Compound, Space group, Method, Result
PdAuBi, Cmcm, r2SCAN, ΔEf -0.15 eV atom⁻¹
Y₆RuRh₅, "Cmmm, No. 65", r2SCAN, mean Bader effective charge QB of Y 1.60 e; mean Bader effective charge QB of Ru -1.60 e; mean Bader effective charge QB of Rh -1.59 e
MoMn₂, "Fd3̄m, No. 227", r2SCAN, largest magnetic moment from the spin density integrated over an atomic sphere 2.92 μ_B; energy change from the most favourable altermagnetic order to the most favourable competing order -24 meV per magnetic atom
YFe, R-3m, r²SCAN+rVV10, ε2^inter(0.5 eV) 27; ε2^inter(0.75 eV) 27; ε2^inter(1 eV) 21; ε2^inter(1.25 eV) 23; ε2^inter(1.5 eV) 18; ε2^inter(2 eV) 18
Sr2PdCu4Ga3, P-4m2, r2SCAN, magnitude of CQ(Pd) 44.7 MHz; highest Pd NQR frequency 13.4 MHz
GeNbS₃, "Pnma, No. 62", r²SCAN+rVV10, ΔEf -0.78 eV atom⁻¹
Rh₂Ti₄S₉, "P3̄c1, No. 165", r2SCAN, unscreened Drude plasma frequency ħω_p 1.27 eV; minimum unscreened ħω_p over polarizations 0.84 eV; position of the lowest plasmon resonance 21.41 eV; solar-weighted absorptance of an optically thick sample 54 %; T_lum (film thickness 10 nm) 42 %; spectral width of the indefinite-permittivity range 0.00 eV
Sc₃Pt₂Au₃, "P6̄2m, No. 189", r2SCAN, density of states at the Fermi energy 0.71 per eV per atom